[r2SCAN with half a core hole] a-GaZnO (Ga:Zn = 5:1), O atom (neighbours Ga at 1.87 Å (which has 5 O), Zn at 1.90 Å (3 O), Ga at 1.92 Å (6 O)), defect-free, quenched sample 4, 1 eV broadening, energy scale calibrated to ZnO's measured peak (remark: such values missed their lab check; a learned potential made the glass): O K-edge absorption onset at a cross section of 0.25 Mb = 532.69 eV, O K-edge XAS intensity-weighted average energy (IWAE, 528–548 eV) = 539.45 eV, photon energy of the 1st of 3 absorption maxima at the oxygen K edge = 535.3 eV, O K-edge NEXAFS peak energy (2nd peak out of 3) = 540.4 eV, energy of the 3rd of 3 peaks in the O K-edge XAS spectrum = 546.8 eV
[HISS] wurtzite AlN (space group P63mc), Ag on Al's site, net spin 3 μB at charge +1 and 2 μB at charge 0 (remark: such barriers missed their lab check, and real ones can be far lower): classical barrier for hole capture at charge state 0 (configuration-coordinate diagram) = 0.40 eV, hole capture barrier from Marcus theory (initial charge state 0) = 0.36 eV
[harmonic transition-state theory on rev-vdW-DF2] reaction Al(CH3CH(CH2)CH3)3Cl* + Ni(tmeda)Cl* → Ni(CH3CH(CH2)CH3)(tmeda)Cl* + Al(CH3CH(CH2)CH3)2Cl* on Al-terminated NiAl(100), tmeda: tetramethylethylenediamine (remark: this method missed its lab check on barriers; close to its periodic image, so may depend on the cell's size; only an estimate, as no saddle converged): log10 of the forward rate coefficient in s⁻¹ per surface site at 200 °C, for unit coverages of the reactants = -16.7, log10 of the forward rate coefficient in s⁻¹ per surface site at 300 °C, for unit coverages of the reactants = -11.5, log10 of the forward rate coefficient in s⁻¹ per surface site at 400 °C, for unit coverages of the reactants = -7.9, log10(k_rev/s⁻¹) at 300 °C, per site at unit coverages = 6.3
[rev-vdW-DF2] Hf(CH3O)(MeCp)2(NH3) adsorbed on Hf/N-terminated HfN(100): maximum C-C bond length within the adsorbate = 1.50 angstrom, Hf–O bond length in the adsorbate = 2.15 angstrom, C–O bond length in the adsorbate = 1.42 angstrom, Hf–N bond length in the adsorbate = 2.48 angstrom